First-principles data

When Si(nPr)(OMe)3 adsorbed on hydroxylated anatase TiO2(001), with 4.7 terminal OH per nm² (intact molecule, surface coverage 0.78 nm^-2) is calculated with r²SCAN+rVV10 (remark: not checked against measurements; the real surface's reconstruction is left out), the ΔE_ads (negative means binding) is -1.74 eV.

We ran r²SCAN+rVV10 on tBuNH2 adsorbed on bare Si(100), with buckled dimers (p(2×2)) (intact molecule, surface coverage 0.85 nm^-2) (remark: this method missed its lab check) and found that its ΔE_ads (negative means binding) is -1.91 eV.

When Al(C₂H₅)₃ on Cp-covered NiAl(110) (mixed Al/Ni termination, initially 3.0 Cp ligands per nm²) (slab cell with a surface area of 1.64 nm²) is calculated with r²SCAN+rVV10//rev-vdW-DF2 (remark: the same calculation in rev-vdW-DF2 missed its lab check on clean surfaces), the binding energy to the surface (negative if bound) is -1.07 eV.

When atomic Cl adsorbed on Ge(100)-(2×1), with one Cl on each dimer atom (0.78 adsorbates per nm²) is calculated with r²SCAN+rVV10 (remark: not checked against measurements; a self-trapped state could be lower; the gap nearly closes, so it's sensitive to the cell and method; a bond of the surface opens), the ΔE_ads (negative means binding) is -1.58 eV and the adsorption energy relative to ½ Cl₂ is -0.27 eV.

When the cyclic surface species cyclo[CH₂CH₂CH₂CH₂CH₂] on the mixed aluminum/scandium-terminated Al₃Sc(111) face is calculated with rev-vdW-DF2 (remark: this method missed its lab check), the binding energy to the surface (negative if bound) is -0.47 eV and the ΔE_form (ref. CH₄(g) and H₂(g)) is 2.99 eV.

When AlMe2(OiPr) adsorbed on α-quartz SiO2(0001) with 9.7 geminal silanols per nm² (intact molecule, surface coverage 0.70 nm^-2) is calculated with HSE06-D3//r²SCAN+rVV10 (remark: the same calculation in r2SCAN+rVV10 missed its lab check; counts from the monomer, though the vapour can be largely dimers), the ΔE_ads (negative means binding) is -1.55 eV.

We ran rev-vdW-DF2 on Ru(EtCp)2 adsorbed on Ru(10-15) precovered with 1.2 (EtCp) per nm² (slab cell with a surface area of 1.69 nm²) (remark: this method missed its lab check on clean surfaces; an adsorbed state may be short-lived) and found that its binding energy to the surface (negative if bound) is -2.22 eV and its adsorption energy penalty vs. the clean surface (positive = weaker binding) is 0.86 eV.

When the CH₃OH adsorbate on Ni(111) is calculated with RPBE//rev-vdW-DF2 (remark: the same calculation in rev-vdW-DF2 missed its lab check), the binding energy to the surface (negative if bound) is 0.00 eV and the E_form (ref. CH₄(g), H₂O(g), H₂(g)) is 1.29 eV.